DFT results

crystal  symmetry  system  experiment  method  remark  result
Hf1 Ru2 Si2 Sr1  P4mm, no. 99  neutral vacant hafnium site, 24-atom simulation cell  -  PBEsol  -  average DOS within approximately ±0.4 eV of the Fermi level 0.605 states/eV per atom
ordered ZnS0.5Se0.5  P-4m2, no. 115  neutral vacant sulfur site, 32-atom simulation cell  -  PBE  -  average outward breathing displacement of the defect's nearest neighbours -0.039 Å; displacement d_max of the most displaced host atom 0.652 Å
monoclinic GaTe  -  neutral gallium-on-tellurium antisite (site 2 of 3), gallium-rich, 36 atoms/cell  -  PBE+D3  doubtful: it includes the strain energy of another functional's geometry  energy of formation 1.04 eV
Tl2As2SnS6  P-3  neutral S-on-Tl antisite, 33-atom cell  -  HSE06@PBE  -  computed gap between the highest occupied and lowest unoccupied levels 0.970 eV; M_tot per cell 1 Bohr magnetons; maximum local spin moment 0.240 Bohr magnetons
ordered LiTa0.5Nb0.5O3  C2, no. 5  -  -  SevenNet-l3i5 (machine-learned potential)  -  average volume per atom 12.7 Å³/atom
Ag1 Sb1 Se1 Te1  P3m1, no. 156  (11-20)-oriented surface, 4.2 Å thick layer  -  MACE-MPA-0 (machine-learned potential)  -  surface formation energy 0.09 J m⁻²
ordered In0.5Al0.5N  I-42d, no. 122  (110)-oriented surface, 6.6 Å thick layer  -  HSE06  -  electron affinity χ 3.77 eV
HfZrO4  Cmmm  neutral Zr vacancy, 24-atom cell, from the pure elements  -  PET-OMat-S (machine-learned potential)  -  energy of formation 16.61 eV
ordered HfSe1.75Te0.25  Pm, no. 6  substitutional bromine impurity at the selenium site (site 4 of 7), 1 in every 14 substituted  -  PBE+D3(BJ)  -  unit cell dimension a 6.453 Å; lattice parameter b 3.714 Å; c 12.46 Å; doped-site bond distance d_avg, averaged over the 3 nearest neighbours 2.787 Å; lattice volume change on a per-atom basis 0.070 %
Au1 Ga1 Mg1  P31m, no. 157  substitutional silver impurity at the gold site (next to 6 Ga and 3 Mg), 1 in every 9 substituted  -  RPBE  doubtful: it includes the strain energy of another functional's geometry  ΔE_sub 0.81 eV
Hf3Zr2S9Se  Cm  sheet, 1 layer  -  PBE0@PBE  -  computed band gap 2.72 eV
Fe2 Mo1 Ti1  P4/mmm, no. 123  (110)-oriented surface, 4.2 Å thick layer  -  PBE  -  average nearest-neighbor distance 2.403 Å; film thickness measured between the outermost atomic centers 2.158 Å; shortest interatomic distance 2.376 Å
ordered Ge0.25Si0.75O2  C2, no. 5  neutral vacant silicon site (site 2 of 2), 24-atom simulation cell  -  LDA  -  average outward breathing displacement of the defect's nearest neighbours -0.293 Å; displacement d_max of the most displaced host atom 0.727 Å
hcp Ti  -  (10-10)-oriented surface, 10.2 Å thick layer  Ti (hcp, P63/mmc): work function 4.17 eV (298.15 K)  PBEsol  -  workfunction 3.93 eV
HfO2  P42/nmc  (100) surface, 5.4 Å film  -  HSE06@PBE  -  ionization potential 6.02 eV
cooperite (PtS)  -  neutral vacant platinum site, -1% biaxial strain in the (001) plane, 32-atom supercell  undoped PtS (P42/mmc): optical gap 0.8 eV (300 K, direct)  PBE  -  computed largest gap near EF 0.254 eV; computed gap between the highest occupied and lowest unoccupied levels 0.000 eV
CoFe  Cmme  (010) surface, 4.0 Å film  -  PBEsol  -  average DOS within approximately ±0.2 eV of the Fermi level 1.025 states/eV per atom; spin polarization P close to the Fermi level -62.05 %; maximum local spin moment 2.661 Bohr magnetons
ordered TiSi1.5Ge0.5  C2, no. 5  (100)-oriented surface, 6.4 Å thick layer  -  optB88-vdW  doubtful: it includes the strain energy of another functional's geometry  surface formation energy 1.78 J m⁻²
Au2 Bi2 In1 Sn1  R3m, no. 160  (11-20)-oriented surface, 7.1 Å thick layer  -  PBE  doubtful  average DOS within approximately ±0.2 eV of the Fermi level 0.406 states/eV per atom
Al2 Cu1  P2/m, no. 10  (001)-oriented surface, 13.1 Å thick layer  -  PBEsol  -  average nearest-neighbor distance 2.604 Å; film thickness measured between the outermost atomic centers 11.14 Å; shortest interatomic distance 2.567 Å
ordered BiSbTe2.5Se0.5  Cm, no. 8  -  -  MACE-MPA-0 (machine-learned potential)  -  lowest zone-centre optic mode frequency (negative when imaginary) 37.76 cm-1
W2MoSi6  C222  Nb substituting for Mo, 1 in 4  -  PET-MAD-S 1.6 (machine-learned potential)  -  ΔE_sub -0.28 eV
Ga3 In3 Lu1 Mg1  P-4m2, no. 115  neutral magnesium-on-lutetium antisite, 32-atom simulation cell  -  PBE+D4  -  average DOS within approximately ±0.4 eV of the Fermi level 0.428 states/eV per atom
ordered Ge0.5Si2.5N4  I-4, no. 82  substitutional carbon impurity at the nitrogen site (next to 1 Ge and 2 Si), 1 in every 16 substituted  -  PBEsol  -  M_tot per cell 1 Bohr magnetons; maximum local spin moment 0.347 Bohr magnetons